B3 aluminum phosphide, biaxial ε$_{∥}$ = +1.6%, (001) plane by PBEsol+D3(BJ) → average electron effective mass 0.33 mₑ
InB3N3P [Pmm2] by revPBE+D3(BJ) (remark: doubtful: the gap is so narrow that the bands may be inverted) → average electron effective mass 0.60 mₑ
SnCdO$_{2}$ (tin cadmium oxide) [P4mm, No. 99], same cell size and shape as SnZnO$_{2}$ by PBE+D3 → average electron effective mass 0.36 mₑ
PbGeCl$_{4}$ [R-3m, No. 166] by PBE → average electron effective mass 0.50 mₑ
SnSiC2 [P-3m1] by rev-vdW-DF2 → average electron effective mass 0.27 mₑ
ordered Ge$_{0.5}$Si$_{0.5}$O$_{2}$ [Cmmm, No. 65] by GLLB-SC → average electron effective mass 0.37 mₑ
Sr2HfTiO6 [P4/mmm] by PBEsol → average electron effective mass 0.61 mₑ
Ba2ZrPbO6 [P4/mmm], +1% uniaxial strain along [001] by PBEsol → average electron effective mass 0.20 mₑ
LiBiO$_{3}$ (lithium bismuthate) [R-3c, No. 167] by r2SCAN+rVV10 → average electron effective mass 0.56 mₑ
ordered Cd$_{0.5}$Zn$_{0.5}$S$_{0.5}$Se$_{0.5}$ [P3m1, No. 156], biaxial ε$_{∥}$ = -1.5%, (11-20) plane by r2SCAN → average electron effective mass 0.14 mₑ
SrMgF$_{4}$ (strontium magnesium fluoride) [P4/mmm, No. 123] by PBEsol → average electron effective mass 0.51 mₑ
GeTiO$_{4}$ [P-42$_{1}$m, No. 113], biaxial ε$_{∥}$ = +1.6%, (001) plane by GLLB-SC (remark: doubtful: the differences between the cells may be largely numerical noise or rounding) → average electron effective mass 2.01 mₑ
NbF$_{5}$ (niobium pentafluoride) [I4/m, No. 87] by r2SCAN+D3(BJ) (remark: doubtful) → average electron effective mass 2.83 mₑ
ZrWO$_{5}$ (zirconium tungsten oxide) [I4mm, No. 107] by r2SCAN → average electron effective mass 0.47 mₑ
ordered Hf$_{0.5}$Ti$_{0.5}$O$_{2}$ [C2/m, No. 12], (001) biaxial strain, ε$_{∥}$ = +1.6%, ε$_{⊥}$ = 0 by PBEsol → average electron effective mass 0.85 mₑ
HfTiS6, sheet by PBE → average electron effective mass 0.59 mₑ
InGa$_{3}$Al$_{2}$N$_{6}$ (indium gallium aluminum nitride) [Cm, No. 8], ε = +2% along [100], all other strain components zero by PBEsol → average electron effective mass 0.18 mₑ
ordered Ge$_{0.25}$Si$_{0.75}$O$_{2}$ [C2/m, No. 12], (010) biaxial strain, ε$_{∥}$ = +2%, ε$_{⊥}$ = 0 by PBE → average electron effective mass 0.39 mₑ
Na2Cu2TeO6 [C2/m] by r2SCAN (remark: doubtful) → average electron effective mass 5.54 mₑ
CdPbSeTe [P3m1, No. 156] by PBE → average electron effective mass 0.36 mₑ
InAl2GaO6 [R3], +3% biaxial strain in the (0001) plane, other dimensions held by PBE+D3 → average electron effective mass 0.26 mₑ
galena (lead sulfide), ε = +2.4% along [001], all other strain components zero by PW91 → average electron effective mass 0.16 mₑ; vs experiment: unstrained PbS (Fm-3m): electron mass = 0.1 m_e
ordered In$_{0.5}$Al$_{0.5}$Sb [P-4m2, No. 115] by r2SCAN → average electron effective mass 0.06 mₑ
ordered Cs$_{0.5}$K$_{0.5}$F [P4/mmm, No. 123] by r2SCAN+D3(BJ) → average electron effective mass 0.49 mₑ